formula	space group	functional	remark	energy of formation [eV/atom]
tetragonal NaAlZr₂O₆	P4/mmm	MACE-MPA-0 (machine-learned potential)	-	-2.39
orthorhombic YAlPb	Cmcm	vdW-DF-C09	doubtful: it includes the strain energy of another functional's geometry	-0.39